Calculations on a substitutional S impurity at the C site (S$_{\mathrm{C}}$) in 4H-SiC (4H polytype, charge +2, C3v symmetry, atom: the defect's S, with 4 Si as neighbours) with HSE06 at r²SCAN's lattice yield an Einstein frequency along the stiffest axis (all other atoms fixed) of 414 cm-1.
With r²SCAN on HSE06 geometries, we obtain for the In–Ca complex (In$_{\mathrm{Ga}}$–Ca$_{\mathrm{Ga}}$) in β-Ga$_2$O$_3$ (charge +1, spin 1, on the Ga site with 6 O at a mean 2.00 Å and the Ga site with 6 O at a mean 2.00 Å, about C1 symmetry) an integrated spin density summed over all Ca sites of -0.01 electrons, an integrated spin density summed over all Ga sites of -0.04 electrons, an integrated spin density summed over all In sites of 0.00 electrons and an integrated spin density summed over all O sites of 2.04 electrons.
With TASK, we obtain for substitutional nitrogen on the carbon site in the vicinity of the polar-face 4H-SiC/SiO$_2$ interface (3.9 Å into the 4H-SiC from interface 1, the Si face, (0001), of 4H-SiC against SiO2) (remark: one site in one model; a metastable level in HSE06; the same calculation in HSE06 missed its lab check) a 0/-1 trap level above the valence band edge of 4H-SiC of 2.61 eV.
With PBEsol, we obtain for Mn at the coincidence interface of Rh(111) with O-terminated α-quartz SiO2(0001) (one solute atom per 0.81 nm², matched at 13:4 surface cells, rotated by 13.9°, SiO2 strained by -1.5% and -1.5%) (remark: the same calculation in r2SCAN missed its lab check; an idealized interface, with no sites tried inside the SiO2; the fracture surfaces are metastable; the bare oxygen-rich face may have a lower form) a Δ(2γ_int) per solute atom in the Rice-Wang model, solute on the Rh fracture surface (negative = embrittling) of 0.89 eV.
Calculations on the reaction N-SiH(NMe2)2* + NH2 → N-SiH(NMe2)(NMeCH2)* + NH3 (hydrogen abstraction by a radical; following N-H* + SiH(NMe2)3 → N-SiH(NMe2)2* + HNMe2; the grafted Si is bonded to one NH of the surface) on β-Si3N4(0001) with 6.0 NH2 and 6.0 NH per nm² (1.50 nm² cell) with HSE06-D3(BJ)//r²SCAN+rVV10 yield a vacuum-aligned lowest empty level of the slab after reaction and purge of any gaseous product of -0.94 eV.
With r²SCAN, we obtain for Y- and Ta-codoped o-Hf$_{0.5}$Zr$_{0.5}$O$_2$ (Pca2₁), Y at 6.25% and Ta at 6.25% of the cation sublattice ((001) film at +2% biaxial strain, one quasi-random Hf14Zr14Y2Ta2O64 cell, lowest unconstrained path found for polarization reversal in 32 formula units) (remark: not checked against measurements; the path passes a structure below both polar states; its saddle is one of uniform reversal) a polarization reversal barrier of 3.2 meV per formula unit.
Calculations on the band of the As-H stretch of AsH2 bonded to Si (the higher in wavenumber of 2 such; one mode per cell) at the reacting site after the step AsH3(g) → AsH2* + H* (at the two atoms of one dimer (bare Si and bare Sn)) on bare Si(001)-2×1 (2.4 nm² cell) with rev-vdW-DF2 (remark: not checked against measurements; the product may have lower forms) yield an IR intensity per cell from the dynamic dipole normal to the surface of 2.8 km/mol.
Calculations on the Ti–Be complex (Ti$_{\mathrm{Al}}$–Be$_{\mathrm{Al}}$) in AlN (charge 0) with r²SCAN yield a Bader charge of one N atom 1.2 Å from the defect center of -2.05 e, a Bader charge of one N atom 1.9 Å from the defect center of -2.39 e, a ⟨q$_{Bader}$⟩ over 2 N atoms at 2.5 Å from the defect centre of -2.15 e, a ⟨q$_{Bader}$⟩ over 2 Al atoms at 2.7 Å from the defect centre of 2.40 e, a ⟨q$_{Bader}$⟩ over 2 N atoms at 2.9 Å from the defect centre of -2.40 e and a Bader charge of one N atom 3.3 Å from the defect center of -2.16 e.